calcium yttrium antimonide (Ca3Y2Sb4) [P21/c, no. 14] by r²SCAN -> net magnetic moment μ 0.00 Bohr magnetons per atom
Al2HfS5 [Cmc21] by r2SCAN+rVV10 -> net magnetic moment μ 0.00 Bohr magnetons per atom
Al6ON3 [C2/m, no. 12] by r²SCAN -> net magnetic moment μ 0.00 Bohr magnetons per atom
Sr2RhCu2 intermetallic [Immm, no. 71] by r²SCAN -> net magnetic moment μ 0.00 Bohr magnetons per atom
CuSc3O5 [C2/m] by r²SCAN -> net magnetic moment μ 0.00 Bohr magnetons per atom
Sr2Y2CP2 [P4/nmm] by r²SCAN (remark: the magnetic order is undecided) -> net magnetic moment μ 0.05 Bohr magnetons per atom
NbC6 [R-3m] by r²SCAN (remark: the magnetic order is undecided) -> net magnetic moment μ 0.17 Bohr magnetons per atom
YFeCo3Ni [P-6m2] by r²SCAN -> net magnetic moment μ 1.28 Bohr magnetons per atom
palladium vanadium selenide (PdVSe4) [R-3m, no. 166] by r²SCAN (remark: the magnetic order is undecided) -> net magnetic moment μ 0.19 Bohr magnetons per atom
scandium arsenide (Sc4As3) [Pnma, no. 62] by r2SCAN+rVV10 (remark: the magnetic order is undecided) -> net magnetic moment μ 0.19 Bohr magnetons per atom
SiSe [P-1] by r2SCAN+rVV10 -> net magnetic moment μ 0.00 Bohr magnetons per atom
AuSbTe3 [P-1, no. 2] by r2SCAN+rVV10 -> net magnetic moment μ 0.00 Bohr magnetons per atom
Cs6MgGe6Si2 [Pa-3] by HSE -> net magnetic moment μ 0.00 Bohr magnetons per atom
CuNbO3(CO2) [P-3, no. 147] by r2SCAN+rVV10 -> net magnetic moment μ 0.00 Bohr magnetons per atom
barium cadmium oxide (BaCdO2) [Fdd2, no. 43] by r²SCAN -> net magnetic moment μ 0.00 Bohr magnetons per atom
zirconium vanadium sulfide (ZrV2S5) [C2/m, no. 12] by r2SCAN+rVV10 (remark: the magnetic order is undecided) -> net magnetic moment μ 0.47 Bohr magnetons per atom